Calculated properties

Q: What does r2SCAN+rVV10 give for a surface Al atom (bonded to 6 Ni and 4 Al, and to N of the adsorbate; 0.1 Å above the adsorbate-free surface's top heavy atom; one of 2 alike) beside intact adsorbed NH on bare, unpassivated (110) NiAl (areal coverage of 1.08 per square nanometer)?
A: The shortest bond length Al-Ni is 2.45 Å, the longest bond length Al-Ni is 2.61 Å, the shortest bond length Al-Al is 2.84 Å, the longest bond length Al-Al is 2.96 Å and the bond length Al-N (to the adsorbate) is 1.88 Å.